BN (F-43m), Si on N's site, charge -1, no free-carrier scattering, 1e20 defects/cm³; PBEsol (partly with r²SCAN force constants) + T-matrix and Boltzmann transport (remark: the same calculation in r2SCAN missed its lab check on dopants that give free carriers; the defect's scattering is probably a little low); relative lowering of the 300 K lattice thermal conductivity 44 %; extra thermal resistivity at room temperature 0.89 m K/kW
beta-Ga2O3 (C2/m), P on Ga's site, tetrahedral Ga site, charge +2, no free-carrier scattering, 1e20 defects/cm³, averaged over directions; r²SCAN + T-matrix and Boltzmann transport (remark: this method missed its lab check on dopants that give free carriers; the defect's scattering is probably a little low; probably a little high, from the phonon mesh); relative lowering of the 300 K lattice thermal conductivity 17 %; extra thermal resistivity at room temperature 11 m K/kW
rutile germanium oxide (#136), antimony substitutional on germanium, direction-averaged, q = +1, n_def = 1e20 cm⁻³, carrier-phonon scattering not included; HSE06 (partly with r²SCAN force constants) + T-matrix and Boltzmann transport (remark: the same calculation in r2SCAN missed its lab check on dopants that give free carriers; the defect's scattering is probably a little low); relative lowering of the 300 K lattice thermal conductivity 8.4 %; extra thermal resistivity at room temperature 1.7 m K/kW
IGZO (#160), nitrogen substitutional on oxygen, ordered model, O site with 3 Ga and 1 Zn neighbors, q = -1, defect density 1e20 cm⁻³, without phonon-carrier scattering, isotropic average; PBEsol (partly with r²SCAN force constants) + T-matrix and Boltzmann transport (remark: the same calculation in r2SCAN missed its lab check on dopants that give free carriers; the defect's scattering is probably a little low; the real, disordered material conducts heat much less well; probably a little high, from the phonon mesh); relative lowering of the 300 K lattice thermal conductivity 3.6 %; extra thermal resistivity at room temperature 1.6 m K/kW
MgO (Fm-3m), interstitial P, charge +3, no free-carrier scattering, 1e20 defects/cm³; r²SCAN + T-matrix and Boltzmann transport (remark: this method missed its lab check on dopants that give free carriers; the defect's scattering is probably a little low); relative lowering of the 300 K lattice thermal conductivity 43 %; extra thermal resistivity at room temperature 14 m K/kW
α-Al2O3 (R-3c), S on O's site, neutral, 1e20 defects/cm³, averaged over directions; HSE06 (partly with r²SCAN force constants) + T-matrix and Boltzmann transport (remark: the same calculation in r2SCAN missed its lab check); relative lowering of the 300 K lattice thermal conductivity 14 %; extra thermal resistivity at room temperature 4.5 m K/kW
cubic BAs (F-43m), Cr on B's site, neutral, 3 unpaired electrons, 1e20 defects/cm³; PBEsol (partly with r²SCAN force constants) + T-matrix and Boltzmann transport (remark: the same calculation in r2SCAN missed its lab check; leaves out scattering by the defect's spin or reorientation; from a small supercell, whose images affect the defect strongly; rough, as an atom is too loosely held to be harmonic); relative lowering of the 300 K lattice thermal conductivity 95 %; extra thermal resistivity at room temperature 15 m K/kW
indium(III) nitride, aluminum substitutional on indium, isotropic average, with 1e20 neutral defects per cm³; HSE06 (partly with r²SCAN force constants) + T-matrix and Boltzmann transport (remark: the same calculation in r2SCAN missed its lab check); relative lowering of the 300 K lattice thermal conductivity 45 %; extra thermal resistivity at room temperature 6.2 m K/kW
aluminium arsenide, nitrogen substitutional on arsenic, charge q = 0, n_def = 1×10²⁰ cm⁻³; r²SCAN + T-matrix and Boltzmann transport (remark: this method missed its lab check); relative lowering of the 300 K lattice thermal conductivity 53 %; extra thermal resistivity at room temperature 11 m K/kW
3C-carborundum, copper substitutional on carbon, charge state +3, off-site Cu (interstitial–vacancy-like), free-carrier scattering neglected, defect concentration 1×10²⁰ cm⁻³; HSE06 (partly with r²SCAN force constants) + T-matrix and Boltzmann transport (remark: the same calculation in r2SCAN missed its lab check on dopants that give free carriers; the defect's scattering is probably a little low; may not be converged in the phonon mesh; from a small supercell, whose images affect the defect strongly); relative lowering of the 300 K lattice thermal conductivity 67 %; extra thermal resistivity at room temperature 3.8 m K/kW
cubic diamond (carbon), nitrogen at an interstitial site, q = +1, defect density 1×10²⁰ cm⁻³, without phonon-carrier scattering; r²SCAN + T-matrix and Boltzmann transport (remark: this method missed its lab check on dopants that give free carriers); relative lowering of the 300 K lattice thermal conductivity 80 %; extra thermal resistivity at room temperature 1.7 m K/kW
rutile stannic oxide, carbon substitutional on tin, charge state 0, off-center C resembling a vacancy-interstitial pair, defect density 1e20 cm⁻³, directional average; PBEsol (partly with r²SCAN force constants) + T-matrix and Boltzmann transport (remark: the same calculation in r2SCAN missed its lab check); relative lowering of the 300 K lattice thermal conductivity 48 %; extra thermal resistivity at room temperature 24 m K/kW
B3 aluminium phosphide, arsenic substitutional on aluminum, q = +2, defect density 1×10²⁰ cm⁻³, without phonon-carrier scattering; PBEsol (partly with r²SCAN force constants) + T-matrix and Boltzmann transport (remark: the same calculation in r2SCAN missed its lab check on dopants that give free carriers; the defect's scattering is probably a little low); relative lowering of the 300 K lattice thermal conductivity 39 %; extra thermal resistivity at room temperature 7.8 m K/kW
gallium(III) nitride, magnesium substitutional on gallium, direction-averaged, q = -1, n_def = 1e20 cm⁻³, carrier-phonon scattering not included; PBEsol (partly with r²SCAN force constants) + T-matrix and Boltzmann transport (remark: the same calculation in r2SCAN missed its lab check on dopants that give free carriers; the defect's scattering is probably a little low); relative lowering of the 300 K lattice thermal conductivity 30 %; extra thermal resistivity at room temperature 1.9 m K/kW
gallium(III) arsenide, hafnium substitutional on gallium, q = +1, defect density 1×10²⁰ cm⁻³, without phonon-carrier scattering; HSE06 (partly with r²SCAN force constants) + T-matrix and Boltzmann transport (remark: the same calculation in r2SCAN missed its lab check on dopants that give free carriers; the defect's scattering is probably a little low; from a small supercell, whose images affect the defect strongly); relative lowering of the 300 K lattice thermal conductivity 50 %; extra thermal resistivity at room temperature 22 m K/kW
cubic indium sesquioxide, copper substitutional on indium, 1×10²⁰ uncharged defects per cm³ on S6 indium positions, spin state with 2S = 2; r²SCAN + T-matrix and Boltzmann transport (remark: this method missed its lab check; leaves out scattering by the defect's spin or reorientation); relative lowering of the 300 K lattice thermal conductivity 4.3 %; extra thermal resistivity at room temperature 3.4 m K/kW
elemental silicon, tellurium substitutional, defect charge +1, spin moment 1 μB, 1×10²⁰ defects per cm³, phonon-electron scattering not included; HSE06 (partly with r²SCAN force constants) + T-matrix and Boltzmann transport (remark: the same calculation in r2SCAN missed its lab check on dopants that give free carriers; leaves out scattering by the defect's spin or reorientation; from a small supercell, whose images affect the defect strongly); relative lowering of the 300 K lattice thermal conductivity 63 %; extra thermal resistivity at room temperature 9.8 m K/kW
gallium(III) antimonide, silicon substitutional on gallium, q = +1, defect density 1×10²⁰ cm⁻³, without phonon-carrier scattering; PBEsol (partly with r²SCAN force constants) + T-matrix and Boltzmann transport (remark: the same calculation in r2SCAN missed its lab check on dopants that give free carriers; the defect's scattering is probably a little low; the host's gap nearly or wholly closes in this functional); relative lowering of the 300 K lattice thermal conductivity 16 %; extra thermal resistivity at room temperature 6.2 m K/kW
gallium(III) phosphide, fluorine substitutional on phosphorus, defect charge +2, F in a relaxed off-site position, scattering by free carriers excluded, 1e20 defects per cm³; HSE06 (partly with r²SCAN force constants) + T-matrix and Boltzmann transport (remark: the same calculation in r2SCAN missed its lab check on dopants that give free carriers; the defect's scattering is probably a little low); relative lowering of the 300 K lattice thermal conductivity 73 %; extra thermal resistivity at room temperature 24 m K/kW
wurtzite BeO (P63mc), Zn on Be's site, charge -2, no free-carrier scattering, 1e20 defects/cm³, averaged over directions; PBEsol (partly with r²SCAN force constants) + T-matrix and Boltzmann transport (remark: the same calculation in r2SCAN missed its lab check on dopants that give free carriers; the defect's scattering is probably a little low); relative lowering of the 300 K lattice thermal conductivity 71 %; extra thermal resistivity at room temperature 6.6 m K/kW
c-boron monophosphide, carbon substitutional on boron, charge state q = 0, spin S = 1/2, defect density 1×10²⁰ cm⁻³; PBEsol (partly with r²SCAN force constants) + T-matrix and Boltzmann transport (remark: the same calculation in r2SCAN missed its lab check; leaves out scattering by the defect's spin or reorientation; from a small supercell, whose images affect the defect strongly; sensitive to a small gap between the defect's levels); relative lowering of the 300 K lattice thermal conductivity 11 %; extra thermal resistivity at room temperature 0.26 m K/kW
zinc-blende InP (F-43m), As on In's site, neutral, 1e20 defects/cm³; r²SCAN + T-matrix and Boltzmann transport (remark: this method missed its lab check); relative lowering of the 300 K lattice thermal conductivity 74 %; extra thermal resistivity at room temperature 45 m K/kW
wurtzite AlN (P63mc), Be on Al's site, charge -1, no free-carrier scattering, 1e20 defects/cm³, averaged over directions; r²SCAN + T-matrix and Boltzmann transport (remark: this method missed its lab check on dopants that give free carriers; the defect's scattering is probably a little low); relative lowering of the 300 K lattice thermal conductivity 24 %; extra thermal resistivity at room temperature 0.91 m K/kW
β-trisilicon tetranitride, lithium substitutional on silicon, direction-averaged, q = -3, n_def = 1e20 cm⁻³, carrier-phonon scattering not included; HSE06 (partly with r²SCAN force constants) + T-matrix and Boltzmann transport (remark: the same calculation in r2SCAN missed its lab check on dopants that give free carriers; the defect's scattering is probably a little low; this method makes the pure crystal's conductivity far too high; a defect's relative effect may be much too large); relative lowering of the 300 K lattice thermal conductivity 49 %
diamond-cubic Ge (Fd-3m), Pt on Ge's site, neutral, 1e20 defects/cm³; PBEsol (partly with r²SCAN force constants) + T-matrix and Boltzmann transport (remark: the same calculation in r2SCAN missed its lab check; rough, as its electronic state depends on the k-points; the host's gap nearly or wholly closes in this functional; rough, as an atom is too loosely held to be harmonic; the force constants are rough); relative lowering of the 300 K lattice thermal conductivity 73 %; extra thermal resistivity at room temperature 53 m K/kW
wurtzite ZnO (P63mc), interstitial Cu, charge +1, no free-carrier scattering, 1e20 defects/cm³, averaged over directions; HSE06 (partly with r²SCAN force constants) + T-matrix and Boltzmann transport (remark: the same calculation in r2SCAN missed its lab check on dopants that give free carriers; the defect's scattering is probably a little low); relative lowering of the 300 K lattice thermal conductivity 39 %; extra thermal resistivity at room temperature 12 m K/kW
monoclinic hafnium dioxide, hydrogen substitutional on oxygen, three-coordinate oxygen site, charge state +1, defect density 1 × 10^20 cm^-3, without electron-phonon scattering, orientationally averaged; HSE06 (partly with r²SCAN force constants) + T-matrix and Boltzmann transport (remark: the same calculation in r2SCAN missed its lab check on dopants that give free carriers; the defect's scattering is probably a little low; the host's anharmonic force constants fit less well than usual); relative lowering of the 300 K lattice thermal conductivity 7.6 %; extra thermal resistivity at room temperature 6.3 m K/kW